Simulation summary

vdW-DF2 run on CH3(ads) on clean W(110), molecular adsorbate, areal density 0.88 nm⁻² (remark: the same calculation in r2SCAN+rVV10 missed its lab check) finished: energy of adsorption, negative when adsorption is favorable = -1.91 eV